Computed values

1. La3Zn3Ga2 [Cmcm]: DFT (r2SCAN) interband imaginary permittivity ε″ at 3 eV 11, interband imaginary permittivity ε″ at 5 eV 7.8
2. Al3AgLa3Si2 [P-62m]: DFT (r2SCAN) interband imaginary permittivity ε″ at 3 eV 17, interband imaginary permittivity ε″ at 5 eV 7.2
3. GaSrSi [P6_3/mmc]: DFT (r2SCAN) interband imaginary permittivity ε″ at 3 eV 12, interband imaginary permittivity ε″ at 5 eV 7.3
4. Fe3InSn5 [P6/mmm]: DFT (r2SCAN) interband imaginary permittivity ε″ at 0.5 eV 67, interband imaginary permittivity ε″ at 0.75 eV 57, interband imaginary permittivity ε″ at 1 eV 40, interband imaginary permittivity ε″ at 1.25 eV 33, interband imaginary permittivity ε″ at 1.5 eV 33, interband imaginary permittivity ε″ at 2 eV 28
5. Al4RhCaSi2 [P4/mmm]: DFT (r2SCAN) interband imaginary permittivity ε″ at 0.5 eV 23, interband imaginary permittivity ε″ at 0.75 eV 27, interband imaginary permittivity ε″ at 1 eV 19, interband imaginary permittivity ε″ at 1.25 eV 24, interband imaginary permittivity ε″ at 1.5 eV 28, interband imaginary permittivity ε″ at 2 eV 23
6. GaIn8 [I4/mmm]: DFT (r2SCAN) interband imaginary permittivity ε″ at 0.5 eV 80, interband imaginary permittivity ε″ at 0.75 eV 38, interband imaginary permittivity ε″ at 1 eV 27, interband imaginary permittivity ε″ at 1.25 eV 29, interband imaginary permittivity ε″ at 1.5 eV 42, interband imaginary permittivity ε″ at 2 eV 15
7. Pd5ScP [P4/mmm]: DFT (r2SCAN) interband imaginary permittivity ε″ at 3 eV 13, interband imaginary permittivity ε″ at 5 eV 9.8
8. AlV2B6 [P6/mmm]: DFT (r2SCAN) interband imaginary permittivity ε″ at 0.5 eV 41, interband imaginary permittivity ε″ at 0.75 eV 34, interband imaginary permittivity ε″ at 1 eV 30, interband imaginary permittivity ε″ at 1.25 eV 36, interband imaginary permittivity ε″ at 1.5 eV 27, interband imaginary permittivity ε″ at 2 eV 22